Computed values

compound, symmetry, case, functional, volume [Å³ per atom]
CuBiZrS4, No. 74, pressurized to 2 GPa, SevenNet-0 (machine-learned potential), 21.9
Cs2ScCl5, No. 123, -, GGA-PBEsol, 34.2
CuBaF3, No. 221, -, r²SCAN, 14.9
ordered SnS1.75Se0.25, No. 160, -, PET-OMat-S (machine-learned potential), 24.7